With RPBE on rescaled r2SCAN geometries, we obtain for Ar migration by the interstitial mechanism in Ni2Si (space group Pnma) (at rest Ar takes a site of Si and pushes that atom out) (remark: not checked against measurements; the whole cell distorts with the interstitial, so it may depend much on the cell's size; the small cell strains the interstitial, raising its energy; the small cell strains the saddle, raising its energy; one hop wasn't confirmed by a DFT saddle, so a barrier may be higher; a lower path may have been missed; reaching this path from the most stable site may cost more) a migration barrier for diffusion in three dimensions (without zero-point energy) of 0.96 eV and a migration barrier for diffusion in three dimensions (with zero-point energy from r2SCAN) of 0.95 eV.

Calculations on O hopping between interstitial positions in Ti2CN (space group I4_1/amd) (resting state: O_N + kicked-out N) with r2SCAN+rVV10 on rescaled r2SCAN geometries (remark: not checked against measurements; the lowest interstitial has a host atom off its site, which may take a high barrier to reach; in the undisturbed crystal it would dissolve less, bind to vacancies much more strongly and perhaps move faster; reaching this path from the most stable site may cost more) yield a migration barrier for diffusion in three dimensions (without zero-point energy) of 1.77 eV and a migration barrier for diffusion in three dimensions (with zero-point energy from r2SCAN) of 1.78 eV.

With PBEsol on rescaled r2SCAN geometries, we obtain for Br hopping between interstitial positions in RhAl (rhodium aluminide) (space group Pm-3m) (remark: not checked against measurements; the small cell strains the interstitial, raising its energy; the small cell strains the saddle, raising its energy) a migration barrier for diffusion in three dimensions (without zero-point energy) of 0.69 eV and a migration barrier for diffusion in three dimensions (with zero-point energy from r2SCAN) of 0.68 eV.

With RPBE on rescaled r2SCAN geometries, we obtain for C hopping between interstitial positions in NbSi2 (niobium disilicide) (space group P6_222) (remark: not checked against measurements) a migration barrier for diffusion in three dimensions (without zero-point energy) of 0.99 eV and a migration barrier for diffusion in three dimensions (with zero-point energy from r2SCAN) of 0.97 eV.